First-principles data

Fe7InN2 (P4/mmm) / r2SCAN+SOC / N(E) within ~0.2 eV of EF 0.730 states/eV per atom / highest spin moment of any atom 2.943 μ_B / maximum magnitude of the site-projected orbital moment 0.079 μ_B
LuSnO (P4/nmm, tetragonal) / HSE06 / N(E) within ~0.2 eV of EF 0.152 states/eV per atom